{"formula": "Al1 Au1 Zr1", "sg": "P63/mmc, hexagonal", "case": "-1.5% uniaxial strain along [11-20]", "xc": "HSE06", "D(E) averaged from about 0.2 eV below to about 0.2 eV above EF [states/eV per atom]": 0.352, "elastic strain energy [meV atom⁻¹]": 2.602, "axial stress under uniaxial loading (tensile positive) [GPa]": -3.279}
{"formula": "Se1 Sn3 Te2", "sg": "P-3m1, trigonal", "xc": "WC", "formation energy [eV atom⁻¹]": -0.38}
{"formula": "GaAlAsSb", "sg": "Pmm2", "xc": "PBEsol", "remark": "doubtful: the gap is so narrow that the bands may be crossed or inverted", "calculated Eg (direct) [eV]": 0.258}
{"formula": "PdAu2Zn2", "sg": "R-3m", "case": "at 3 GPa", "xc": "HSE06", "D(E) averaged from about 0.2 eV below to about 0.2 eV above EF [states/eV per atom]": 0.186}
{"formula": "1T-titanium(IV) telluride", "case": "+4.5% shear strain between [1-100] and [11-20]", "xc": "PBEsol+DMFT", "largest local d moment surviving at long times in the paramagnet [Bohr magnetons]": 0.121, "instantaneous d-shell moment (maximum over sites) [Bohr magnetons]": 1.545, "quasiparticle mass enhancement factor m*/mb": 1.153}
{"formula": "Au2 In2 Pd1", "sg": "P-3m1, trigonal", "xc": "MACE-MPA-0 (machine-learned potential)", "remark": "doubtful: the cell is unstable against strain in DFT", "single-crystal elastic constant C11 [GPa]": 80.12, "single-crystal elastic constant C12 [GPa]": 95.84, "single-crystal elastic constant C13 [GPa]": 49.01, "single-crystal elastic constant C33 [GPa]": 114.6, "single-crystal elastic constant C44 [GPa]": 12.53}
{"formula": "As1 La1 Rh1", "sg": "I41md, tetragonal", "xc": "r2SCAN+SOC", "D(E) averaged from about 0.2 eV below to about 0.2 eV above EF [states/eV per atom]": 0.529}
{"formula": "Co4 Hf1 Rh1", "sg": "F-43m, cubic", "xc": "PBEsol", "wavenumber of the lowest-lying optical phonon at the Brillouin zone centre (negative if imaginary) [1/cm]": 140.2}